1. one Sb atom on free-standing monolayer 1T-PtSe2 with one Pt vacancy: rev-vdW-DF2 on r2SCAN+rVV10 geometries (remark: not checked against measurements; a trap on the path costs more to leave; from below, a trap on the path costs more to leave; the highest hop lies on one face, not in the crossing) barrier to pass through the sheet from where it lands (from above) 0.62 eV, barrier to pass through the sheet from where it lands (from below) 2.35 eV
2. 1T-PtS2 monolayer, free-standing, with one top-side S point vacancy and one Co atom: rev-vdW-DF2 on r2SCAN+rVV10 geometries (remark: not checked against measurements; assumes that the spin changes freely) barrier to pass through the sheet from where it lands (from above) 2.04 eV, barrier to pass through the sheet from where it lands (from below) 1.43 eV
3. single Sb atom on freestanding 1H-MoS2 monolayer with one S vacancy in the top S layer: rev-vdW-DF2 on r2SCAN+rVV10 geometries (remark: not checked against measurements) barrier to pass through the sheet from where it lands (from above) 7.61 eV, barrier to pass through the sheet from where it lands (from below) 4.86 eV
4. single tin adatom on an unsupported perfect monolayer of h-BN: HSE06+rVV10 on r2SCAN+rVV10 geometries (remark: not checked against measurements; assumes that the spin changes freely) barrier to pass through the sheet from where it lands 9.06 eV
5. one Na adatom on freestanding perfect 1H-MoS2 monolayer with the in-plane lattice expanded by 6% biaxially: rev-vdW-DF2 on r2SCAN+rVV10 geometries (remark: not checked against measurements) barrier to pass through the sheet from where it lands 4.38 eV
6. Pb adatom on a free-standing 1H-MoS2 monolayer with a nearest-neighbour S divacancy in the top layer: rev-vdW-DF2 on r2SCAN+rVV10 geometries (remark: not checked against measurements; assumes that the spin changes freely) barrier to pass through the sheet from where it lands (from above) 6.17 eV, barrier to pass through the sheet from where it lands (from below) 4.81 eV
7. isolated Pd atom on unsupported graphene with a carbon divacancy: rev-vdW-DF2 on r2SCAN+rVV10 geometries (remark: not checked against measurements; leaving the opening costs more) barrier to pass through the sheet from where it lands 0.14 eV
8. isolated Rh atom on unsupported graphene with a carbon divacancy: RPBE on r2SCAN+rVV10 geometries (remark: not checked against measurements; leaving the opening costs more) barrier to pass through the sheet from where it lands 0.88 eV
9. K single atom on freestanding graphene with a one-hexagon pore whose 6 edge atoms are singly passivated by H: RPBE on r2SCAN+rVV10 geometries (remark: not checked against measurements) barrier to pass through the sheet from where it lands 1.74 eV
10. one Ca atom on free-standing monolayer h-BN with a single B vacancy whose 3 rim atoms are replaced by O: r2SCAN+rVV10 (remark: not checked against measurements) barrier to pass through the sheet from where it lands 2.68 eV
11. one Ga atom on free-standing pristine monolayer 1H-MoTe2: rev-vdW-DF2 on r2SCAN+rVV10 geometries (remark: not checked against measurements) barrier to pass through the sheet from where it lands 2.24 eV
12. Ru single atom on freestanding graphene with a one-hexagon pore whose 6 edge atoms are singly passivated by F: HSE06+rVV10 on r2SCAN+rVV10 geometries (remark: not checked against measurements; a trap on the path costs more to leave; the highest hop lies on one face, not in the crossing) barrier to pass through the sheet from where it lands 1.53 eV
13. Ru adatom on a free-standing 1H-WS2 monolayer with a nearest-neighbour S divacancy in the top layer: rev-vdW-DF2 on r2SCAN+rVV10 geometries (remark: not checked against measurements; assumes that the spin changes freely) barrier to pass through the sheet from where it lands (from above) 3.25 eV, barrier to pass through the sheet from where it lands (from below) 1.04 eV
14. free-standing defect-free graphene with one Ni adatom, at 2% biaxial tensile strain: r2SCAN+rVV10 (remark: not checked against measurements) barrier to pass through the sheet from where it lands 6.86 eV
15. one Y atom on free-standing graphene with a divacancy whose 4 rim atoms are replaced by N: r2SCAN+rVV10 (remark: not checked against measurements; leaving the opening costs more) barrier to pass through the sheet from where it lands 2.43 eV
16. one W atom on free-standing monolayer 1T-HfSe2 with one Se vacancy in the upper face: RPBE on r2SCAN+rVV10 geometries (remark: not checked against measurements; may not be converged; a trap on the path costs more to leave; assumes that the spin changes freely) barrier to pass through the sheet from where it lands (from above) 1.23 eV, barrier to pass through the sheet from where it lands (from below) 1.59 eV
17. single Co atom on freestanding monolayer 1H-WSe2 with one W and three adjacent Se atoms removed from the upper face: RPBE on r2SCAN+rVV10 geometries (remark: not checked against measurements; assumes that the spin changes freely; leaving the opening costs more; this method shows no barrier at that structure) barrier to pass through the sheet from where it lands (from below) -0.06 eV
18. single Pb atom on freestanding 1H-phase WSe2 monolayer with two Se vacancies on opposite faces at nearest sites: RPBE on r2SCAN+rVV10 geometries (remark: not checked against measurements) barrier to pass through the sheet from where it lands 3.89 eV
19. single V atom on freestanding 1H-WSe2 monolayer with one Se vacancy in the top Se layer: rev-vdW-DF2 on r2SCAN+rVV10 geometries (remark: not checked against measurements; from below, a trap on the path costs more to leave) barrier to pass through the sheet from where it lands (from above) 2.66 eV, barrier to pass through the sheet from where it lands (from below) 0.28 eV
20. single Cs atom on freestanding 1H-phase MoSe2 monolayer with two Se vacancies on opposite faces at nearest sites: rev-vdW-DF2 on r2SCAN+rVV10 geometries (remark: not checked against measurements; assumes that the spin changes freely) barrier to pass through the sheet from where it lands 5.71 eV
21. In (single atom) / free-standing pristine 1L 1T-PtSe2: RPBE on r2SCAN+rVV10 geometries (remark: not checked against measurements; a trap on the path costs more to leave) barrier to pass through the sheet from where it lands 2.11 eV
22. one Na atom on free-standing monolayer 1H-WS2 with one W vacancy: HSE06+rVV10 on r2SCAN+rVV10 geometries (remark: not checked against measurements; leaving the opening costs more) barrier to pass through the sheet from where it lands 0.97 eV
23. one K atom on free-standing monolayer 1H-WS2 with O in place of one S of the upper face: rev-vdW-DF2 on r2SCAN+rVV10 geometries (remark: not checked against measurements) barrier to pass through the sheet from where it lands (from above) 10.83 eV, barrier to pass through the sheet from where it lands (from below) 10.38 eV
24. one Au atom on free-standing graphene with a six-atom hole (one ring) whose 6 rim atoms each carry one F: RPBE on r2SCAN+rVV10 geometries (remark: not checked against measurements) barrier to pass through the sheet from where it lands 1.86 eV